DFT results

| compound | symmetry | case | theory | remark | result | lab value |
|---|---|---|---|---|---|---|
| SnGe₄Si | #156 | (112̄0) surface plane, 4.1 Å slab, dangling bonds saturated with H | GGA-PBEsol | - | CBM depth below vacuum 3.15 eV | - |
| cubic CdTe | - | (110) surface plane, thickness t = 9.4 Å | GGA-PBE | - | surface energy γ 0.20 J m⁻² | - |
| rocksalt LiF | - | (110) surface plane, thickness t = 15.6 Å | GGA-PBE | doubtful: it includes the strain energy of another functional's geometry | surface energy γ 0.75 J m⁻² | LiF (Fm-3m): surface energy = 0.34 J/m² (single crystal) |
| TiPt | - | (100) film, about 9 Å thick, with Au for the outermost Pt | r²SCAN | - | density of electronic states g(E) within roughly 0.2 eV on either side of the Fermi level 1.097 states/eV per atom | - |
| GeSiO₄ | #7 | - | PBE0@PBE | - | theoretical electronic band gap 6.91 eV | - |
| SiGe | #156 | substitutional S on the Ge site (site 1 of 3), site fraction 1/12 | GGA-PBE | doubtful: it includes the strain energy of another functional's geometry | energy of substitution 1.12 eV | - |
| Ti₂PtNiGe₂ (titanium platinum nickel germanide) | #160 | (112̄0) surface plane, thickness t = 8.1 Å | BLYP | doubtful: it includes the strain energy of another functional's geometry | surface energy γ 1.69 J m⁻² | - |
| Li₂HfWO₆ (lithium hafnium tungsten oxide) | #146 | substitutional Pt on the Li site (3-fold site), site fraction 1/8 | GGA-PBE | - | M_tot per cell 0.998 μ_B; largest on-site spin moment 0.742 μ_B | - |
| Al₂GaAs₃ (aluminum gallium arsenide) | #119 | (100) surface plane, thickness t = 10.0 Å | HSE | - | theoretical min. direct gap 1.895 eV | - |
| intermetallic NbAl₂Ga | #119 | - | MACE-MPA-0 (machine-learned potential) | - | energy of mixing ΔE_mix (reference states: NbGa₃ and NbAl₃, both in space group I4/mmm) -11.08 meV per atom | - |
| Mo | - | (110) film, about 9 Å thick | GGA-PBE | - | electron work function 4.60 eV | - |
| Au₂O₃ (gold oxide) | #43 | (010) surface plane, thickness t = 13.0 Å | GGA-PBE | - | average nearest-neighbor distance ⟨dNN⟩ 1.992 Å; separation of the film's two opposite outermost atomic planes 11.75 Å; minimum nearest-neighbour distance 1.962 Å | - |
| HfZr | P-6m2 | Nb substituting for Zr, under +2% of biaxial strain in the (0001) plane, 1 in 18 | GGA-PBEsol | - | density of electronic states g(E) within roughly 0.4 eV on either side of the Fermi level 1.003 states/eV per atom | - |
| Si₄GeC₂Sn | #6 | - | GGA-PBEsol | - | heat of formation 0.35 eV per atom | - |
| Hf₂ZrCN₂ | #107 | (110) surface plane, thickness t = 9.1 Å | GGA-PBEsol | - | density of electronic states g(E) within roughly 0.2 eV on either side of the Fermi level 0.204 states/eV per atom | - |
| GeGa₂Sb₂Te₇ | #156 | neutral Sb vacancy defect (site 2 of 2), 36-site supercell | r2SCAN+rVV10 | - | average outward relaxation of the first-neighbor shell around the defect 0.508 Å; maximum displacement of a host atom from its unrelaxed position 1.429 Å | - |